crystal & symmetry & system & method & density of states within about 0.2 eV of the Fermi energy [states/eV per atom] \\
\hline
Ta₅RhPt₄ & P4/mmm & - & EV93 & 0.633 \\
TaMoSe₄ & Pm & two-dimensional structure, 1 layer & LDA & 0.583 \\
YNiAu (001) & P2₁/c & 10.3 Å film & r2SCAN & 0.633 \\
VCo4Al5 & P4/mmm & - & HSE06 & 0.257 \\
HfPtGe (101̄0) & P6̄2m & 17.4 Å film & HISS & 0.310 \\
HfTi₂Ga₂ (100) & P4/mbm & 3.6 Å film & rev-vdW-DF2 & 1.450 \\
Hf₃ZrC₄ (110) & P4/mmm & 6.9 Å film & PBEsol & 0.193 \\
Ta3Ru4Al & R-3m & - & HSE06 & 0.580 \\